DFT results

crystal	case	theory	remark	C_Q(¹⁷O) [MHz]
In-Ga-Zn oxide (amorphous, 2:1:2 metal atomic ratio)	O atom (bonded to 2 Ga and 1 Zn; 3.36 Å from the defect) at two interstitial H from a split H2 (charge 0; as one H on metal and a hydroxyl; the metals nearest to either H are In at 1.9 Å, Zn at 2.4 Å, Zn at 2.4 Å, Zn at 2.5 Å and Zn at 2.5 Å)	HSE06 on r2SCAN geometries	such values missed their lab check; a learned potential made the glass	3.95
amorphous Ga-Zn oxide (Ga:Zn = 1:1)	O atom (bonded to 1 Ga and 3 Zn; 2.90 Å from the defect) at an O vacancy holding one H (charge +1; as H on metal; the missing O was bonded to 1 Ga and 3 Zn; nearest metals Zn at 1.7 Å, Zn at 2.0 Å, Ga at 2.1 Å, Zn at 2.9 Å and Ga at 3.4 Å)	LAK on r2SCAN geometries	such values missed their lab check; a learned potential made the glass	-3.09